At the r²SCAN+rVV10 level, the reaction In-O + HF → In-F + H-O of one molecule with one In-O bond in InGaZnO4 (amorphous) (at one 2.1 Å bond picked for a low product, with the attacked In bonded to 5 O, and the leaving O to 2 In and 2 Zn at angles of 101°, 119° and 128° to the bond, in the product) (remark: a learned potential made the glass; the molecule falls apart with no barrier; the attacked bond doesn't fully break) shows a r(In_attacked–O_leaving) of 2.21 angstrom, an In–F_mol distance at the attacked In of 2.24 angstrom, an internuclear distance r from the transferred H to the F of the attacking molecule of 3.83 angstrom and a d(O_leaving–H_transferred) of 0.99 angstrom.